DFT results

Neutral antisite Mo on the Co sublattice in MoCo2Al in Fm-3m (32-atom supercell, elemental reference states) was studied in BEEF-vdW, where its formation energy E_f equals 0.43 eV.
Within SevenNet-l3i5 (machine-learned potential), a neutral N vacancy in CoCN2 in P63/mmc (32-atom cell, from the pure elements) is found to have a formation energy E_f of 1.43 eV.